Calculations on a free-standing (100) film of 6 cation layers cut from cubic (Fm-3m) HfO2 (with 1 H2O taken up on each face per 25 Å² cell) with r2SCAN+rVV10 (remark: not checked against measurements; the film left that phase as it relaxed, and what it became depends on the search) yield a surface excess energy per unit area relative to the parent crystal and gaseous H<sub>2</sub>O at 0 K, averaged over both sides of 0.039 J/m^2 and a ΔE vs. bulk m-phase (P21/c) and free H<sub>2</sub>O at 0 K of 213.5 meV per cation. With r2SCAN+rVV10, we obtain for a free-standing (011) film of 12 cation layers cut from polar orthorhombic (Pca21) ZrO2 (polar axis c, bare) (remark: not checked against measurements; includes the effect of the field from its faces' net charge; it may have no barrier to the lower form; only metastable) a slab energy in excess of the bulk crystal divided by the total area of both surfaces of 2.153 J/m^2, an energy with respect to the bulk monoclinic (P21/c) phase of 458.4 meV per cation and an E − E<sub>min</sub> (E<sub>min</sub>: lowest energy found for this film) of 96 meV per cation. With r2SCAN on r2SCAN+rVV10 geometries, we obtain for a free-standing (011) film of 8 cation layers cut from polar orthorhombic (Pca21) Hf0.5Zr0.5O2 (polar axis c, Hf and Zr in alternate planes, with 3 × (O added as a peroxide) on each face per 37 Å² cell) (remark: not checked against measurements; includes the effect of the field from its faces' net charge) a surface excess energy per unit area relative to the parent crystal and gaseous O<sub>2</sub> at 0 K, averaged over both sides of 2.375 J/m^2 and a ΔE vs. bulk m-phase (P21/c) and free O<sub>2</sub> at 0 K of 749.0 meV per cation.